According to ωB97M-V//r2SCAN+rVV10, the reaction O-AlMe2* + H2O → O-AlMe(OH)* + CH4 (co-reactant's ligand exchange; following O-H* + AlMe3 → O-AlMe2* + CH4; the grafted Al is bonded to one O and one OH of the surface) on amorphous InGaZnO4 with 6.9 OH/nm² (1.16 nm² surface cell) (remark: not checked against measurements; one patch of a glass that a learned potential made) has an energy of adsorption before reaction, with negative values for bound states of -0.80 eV and an overall reaction energy at the best site found, separated reactants to separated products of -1.69 eV.

According to r2SCAN+rVV10, the ligand transfer F* + Hacac → acac* + HF, which hands acac to a top Ga atom (originally bonded to 3 F and 2 O) on fluorinated β-phase Ga2O3(010) with 11.6 F per square nanometre (1.37 nm² surface cell) (remark: not checked against measurements; the surface is metastable, as it has a lower form) has an energy of adsorption before the reaction step (negative if bound) of -2.06 eV, an overall reaction energy, separated reactants to separated products of -0.84 eV, a ΔE from separated reactants to adsorbed products, prior to desorption of -1.61 eV, a desorption energy of the volatile product of 0.77 eV and an overall reaction energy for the lowest-energy surface structure found, separated reactants to separated products of -1.06 eV.

At the r2SCAN+rVV10 level, the reaction GeH3SiH3(g) → GeH2SiH3* + H* (dissociative adsorption) at two neighbouring rebonded atoms at a step's foot (bare Si and bare Si) on otherwise H-covered Si(001)-2×1 with rebonded SB steps (4.73 nm² cell) (remark: not checked against measurements) shows an energy of adsorption before reaction, with negative values for bound states of -0.45 eV and a ΔE_rxn from the separated reactants to the product of -2.73 eV.

According to HSE06-D3(BJ)//r2SCAN+rVV10, the etch step (*O)SiF3 + HCl(g) → *OH + SiClF3(g) (HCl breaking the last Si-O back bond; once the site has reacted with 1 HF) on a-SiO2 (4.1 F/nm²) (Si center with bond distances of 1.56, 1.57 and 1.57 Å to F and 1.61 Å to O before reaction, 1.61 Å bond cleaved, 1.45 nm² simulation cell) (remark: not checked against measurements; one patch of a glass that a learned potential made; one site of one small amorphous model; the surface is metastable, as it has a lower form) has an energy change on adsorption of the intact reactant (negative if bound) of -0.18 eV, an overall reaction energy (isolated reactants to isolated products) of 0.25 eV, a reaction energy before product desorption (relative to isolated reactants) of -0.11 eV and a desorption energy E_des of the volatile product of 0.35 eV.

According to HSE06-D3(BJ)//r2SCAN+rVV10, the etch step *ZrF4 + HF(g) → *ZrF4-F + H (on 1 O) (HF splitting its H-F bond) on fluorinated monoclinic ZrO2(-111), with 18.0 F per nm² (at a site with one Zr that starts bonded to O at 1.97, O at 1.99, O at 2.24, F at 2.02, F at 2.07, F at 2.16 and F at 2.36 Å, 1.33 nm² cell) (remark: not checked against measurements; the surface is metastable, as it has a lower form) has an energy change on adsorption of the intact reactant (negative if bound) of -0.67 eV.

According to HSE06-D3(BJ)//r2SCAN+rVV10, the etch step Cl2(g) → Cl (held as an anion, near the surface but with no covalent bond to it) + Cl (on the site's own Ge and its neighbour Si), with the surface's Ge-Si (the named bond) parted (the first reaction of Cl2 near the Ge-Si dimer bond of (*Si)2(*SiCl)GeCl) on Si0.5Ge0.5(100)-2×1 capped with one Cl per dimer atom (four-coordinate silicon site, initial bond distances 2.04 Å to chlorine and 2.38, 2.39 and 2.46 Å to germanium, 1.22 nm² cell) (remark: not checked against measurements; one random arrangement of the alloy) has an energy of adsorption before the reaction step (negative if bound) of -0.21 eV and a ΔE from the separated reactants to the product of -0.03 eV.

According to rev-vdW-DF2//r2SCAN+rVV10, the reaction N2H4 → NH2* + NH2* (dissociative adsorption) on clean Ru(0001) (1.01 nm² surface cell) (remark: not checked against measurements) has an energy of adsorption before reaction, with negative values for bound states of -1.71 eV and a ΔE_rxn from the separated reactants to the product of -3.32 eV.

At the HSE06-D3(BJ)//r2SCAN+rVV10 with a ωB97M-V cluster correction level, the etch step (*N)2(*NH)SiCl + H2O(g) → (*N)2(*NH)Si(OH) + HCl(g) (H2O replacing Cl) on β-Si3N4(0001) with 6.0 Cl and 6.0 NH per nm² (1.50 nm² cell) (remark: not checked against measurements) shows an energy change on adsorption of the intact reactant (negative if bound) of -0.15 eV, an overall reaction energy (isolated reactants to isolated products) of -0.17 eV, a reaction energy before product desorption (relative to isolated reactants) of -0.47 eV and a desorption energy E_des of the volatile product of 0.30 eV.

At the ωB97M-V//r2SCAN+rVV10 level, the reaction SnH4(g) + H* → SnH3* + H2(g) (exchange with a surface group; the two bonds swap partners) at a surface Ge atom on Ge(110):H (1.36 nm² surface cell) (remark: not checked against measurements) shows an energy of adsorption before reaction, with negative values for bound states of -0.23 eV and an overall reaction energy at the best site found, separated reactants to separated products of -0.58 eV.

According to ωB97M-V//r2SCAN+rVV10, the reaction CH4(g) + H* → CH3* + H2(g) (exchange with a surface group; the two bonds swap partners) at a surface C atom at a step's edge on H-passivated 4H-SiC(0001) surface with bilayer steps (2.62 nm² surface cell) (remark: not checked against measurements) has an energy of adsorption before reaction, with negative values for bound states of -0.17 eV and a reaction energy ΔE, separated reactants → separated products of 1.19 eV.

According to RPBE//r2SCAN+rVV10, the ligand transfer F* + Ga(CH3)3 → CH3* + GaF(CH3)2, which hands CH3 to a top Hf atom (originally bonded to 5 F and 3 O) on F-covered monoclinic HfO2(-111), 18.3 F atoms/nm² (1.31 nm² surface cell) (remark: not checked against measurements; the starting site has a lower form; the surface is metastable, as it has a lower form) has an energy of adsorption before the reaction step (negative if bound) of 0.25 eV, an overall reaction energy, separated reactants to separated products of 1.09 eV, a ΔE from separated reactants to adsorbed products, prior to desorption of 1.03 eV and a desorption energy of the volatile product of 0.06 eV.

At the r2SCAN+rVV10 level, the reaction MoO2Cl2 → MoO2Cl* + Cl* (dissociative adsorption) on bare bixbyite In2O3(111) (1.78 nm² surface cell) (remark: not checked against measurements) shows an energy of adsorption before reaction, with negative values for bound states of -1.88 eV, a ΔE_rxn from the separated reactants to the product of -2.72 eV and a reaction energy for the lowest-energy site found, from separated reactants to product of -3.22 eV.

According to r2SCAN+rVV10, the reaction SiH3CH3(g) → SiH2CH3* + H* (dissociative adsorption) at the two atoms of one dimer (bare Si and bare Si) on clean 2×1-reconstructed Si(001) surface with one Ga impurity just beneath the reaction site (2.36 nm² surface cell) (remark: not checked against measurements) has an energy of adsorption before reaction, with negative values for bound states of -0.60 eV and a ΔE_rxn from the separated reactants to the product of -2.31 eV.